First-principles data

Crystal & Space group & Case & Functional & Remark & Formation energy per atom [eV atom⁻¹] & observed \\
\hline
Ti4Nb2CN & P-3m1 & - & r2SCAN+rVV10 & doubtful: it includes the strain energy of another functional's geometry & -0.77 & - \\
lithium chloride (LiCl) & P6$_3$mc, no. 186 & - & PBE & - & -1.89 & LiCl (Fm-3m): formation enthalpy = -97.7 kcal/mol (single crystal, 298 K) \\
ZrNbB$_4$ & P6/mmm, no. 191 & - & LDA & - & -0.96 & - \\
α-quartz germania & P3$_1$21, no. 152 & - & revPBE & - & -1.40 & formation enthalpy = -555 kJ/mol (β, trigonal) \\
MoZr$_4$N$_5$ & Immm, no. 71 & - & PBEsol & - & -1.63 & - \\
ordered W$_{0.5}$Mo$_{0.5}$Se$_2$ & P$\bar{6}$m2, no. 187 & - & PET-OMat-S+D3(BJ) (machine-learned potential) & - & -0.62 & - \\
Hf$_3$Si$_3$N$_8$ & P$\bar{6}$, no. 174 & - & MACE-MPA-0 (machine-learned potential) & - & -1.23 & - \\
ordered Mg$_{0.5}$Zn$_{0.5}$Se & P3m1, no. 156 & - & LDA & - & -0.93 & - \\
1T-rhodium ditelluride & - & - & r2SCAN+rVV10 & - & -0.44 & - \\
K5Fe2VO6 & I-42d & - & PBE+U & - & -1.71 & - \\
ZrRu$_2$N$_3$ & P$\bar{3}$m1, no. 164 & - & PET-OMat-S (machine-learned potential) & - & -0.26 & - \\
Ba$_3$ZnCrO$_6$ & R$\bar{3}$c, no. 167 & - & PBE+U & - & -2.55 & - \\
ordered Ba$_{0.5}$Sr$_{0.5}$ZrO$_3$ & P4/mmm, no. 123 & - & LDA & doubtful: it includes the strain energy of another functional's geometry & -3.68 & - \\
MoSeTe & P63mc & - & rev-vdW-DF2 & - & -0.45 & - \\
In8O8STe3 & P4/mmm & - & r2SCAN & doubtful: it includes the strain energy of another functional's geometry & -1.10 & - \\
SnCdO2 & Cm & Cm order with 100% unlike pairs & PBE & - & -1.20 & - \\
GaHf2NbO8 & I-4 & - & r2SCAN & - & -3.17 & - \\
Sr$_2$CuO$_2$Br & R$\bar{3}$m, no. 166 & - & revTPSS & doubtful: it includes the strain energy of another functional's geometry & -2.06 & - \\
PbSi3C2Ge2 & Cmm2 & - & SCAN & doubtful: it includes the strain energy of another functional's geometry & 0.45 & - \\
ZrMoN$_2$ & P$\bar{3}$m1, no. 164 & - & PBE & - & -0.83 & - \\
rock-salt mercury sulfide & Fm$\bar{3}$m, no. 225 & - & r2SCAN & - & -0.05 & HgS (cinnabar, P3121): formation enthalpy = -13.9 kcal/mol (298 K) \\
Ni$_3$ZnSi & Pm$\bar{3}$m, no. 221 & - & LDA & - & 0.35 & - \\
KNa$_4$CuSb$_2$ & R$\bar{3}$m, no. 166 & - & PBEsol+SOC & doubtful: it includes the strain energy of another functional's geometry & -0.33 & - \\
MgSnO$_2$ & P4mm, no. 99 & - & revTPSS & doubtful: it includes the strain energy of another functional's geometry & -1.85 & - \\